Computed values

Ir(CH2CHCH2)(CO)3* + O* -> Ir(CH2CHCH)(CO)3* + OH* on Ir (100) by rev-vdW-DF2 → C-H bond length in the transition state (breaking bond) 1.37 Å, transition-state H–O distance for the bond being formed 1.26 Å, magnitude of the imaginary vibrational wavenumber at the saddle point, slab kept rigid 1458 cm^-1, q_ads(TS), net Bader charge -0.86 e, ZPE difference between transition state and initial state -0.16 eV
decomposition of (CH3)2NNH2* to CH3N(CH2)NH2* + H* over Rh(111) in the presence of coadsorbed cyclopentadienyl (Cp) at 1.9 nm⁻², periodic surface cell of 1.57 square nanometres by rev-vdW-DF2 → C-H bond length in the transition state (breaking bond) 1.55 Å, magnitude of the imaginary vibrational wavenumber at the saddle point, slab kept rigid 953 cm^-1, q_ads(TS), net Bader charge 0.14 e, ZPE difference between transition state and initial state -0.16 eV